{"formula": "silicon-doped tetragonal HfO₂ (P42/nmc) with 3.12% of cation sites taken by Si and 1.56% of O sites empty without charge compensation", "case": "relaxed lattice parameters and positions (zero stress), one Hf₃₁SiO₆₃ SQS, no configurational averaging", "xc": "r²SCAN+rVV10", "remark": "not checked against measurements; the cell is held, and may deform if free", "average high-frequency dielectric constant ε∞": 4.87}